DFT results

| crystal | space group | system | method | remark | result |
|---|---|---|---|---|---|
| trigonal CoSeS | P3m1 | 2D form, 3 layers | rVV10 | - | DOS near E_F (about ±0.2 eV) 0.750 states/eV per atom |
| FePt2 | - | thin (10-10)-oriented layer, about 13 Å thick, with Ru for the outermost Fe | HSE06 | - | DOS near E_F (about ±0.2 eV) 0.442 states/eV per atom; spin polarisation of the electronic states near the Fermi level -29.66 %; maximum local spin moment 3.681 μ_B |
| β-MoB2 | R-3m | ruthenium dopant on a molybdenum site, 1 in 8 | TM | doubtful: it includes the strain energy of another functional's geometry | substitutional energy 1.2 eV |
| tetragonal HfTaMnAu9 | I4/mmm | - | r²SCAN | - | ΔE_f 0.0 eV/atom |
| tetragonal Ag2Cu5(100) slab | I4/mmm | 4.1 Å film | r²SCAN | - | DOS near E_F (about ±0.2 eV) 0.281 states/eV per atom |
| rhombohedral Hf2GaC | R3m | germanium dopant on a gallium site, 1 in 7 | r2SCAN+SOC | doubtful: it includes the strain energy of another functional's geometry | substitutional energy -0.3 eV |
| monoclinic Ba3Rh7B2 | C2/m | neutral barium-site vacancy (20-fold site), 36-atom cell | r²SCAN | - | average displacement of first-nearest-neighbor atoms away from the defect site -0.086 Å; largest atomic shift in the host crystal 0.669 Å |
| TlIn4I5 | R-3m | neutral I vacancy (site 3 of 3), 30-atom cell, from the pure elements | MS0 | doubtful: it includes the strain energy of another functional's geometry | formation energy E_f 2.8 eV |
| triclinic BaAg2SiSTe3 | P1 | neutral antisite sulfur on the silicon sublattice, 32-atom cell, from the pure elements | PET-MAD-S 1.6 (machine-learned potential) | - | formation energy E_f 2.6 eV |
| HfTi2VO8 | - | thin (001)-oriented layer, about 10 Å thick (on the ordered crystal's own axes), with Se for the outermost O | HSE06 | - | DOS near E_F (about ±0.2 eV) 0.070 states/eV per atom; spin polarisation of the electronic states near the Fermi level 59.98 %; maximum local spin moment 1.567 μ_B |
| rhombohedral LaPd2Ga(11-20) slab | R-3m | 6.6 Å film | HSE06 | - | work function 3.5 eV |
| orthorhombic YbMgSi | Pnma | - | mBEEF | - | DOS near E_F (about ±0.4 eV) 0.078 states/eV per atom |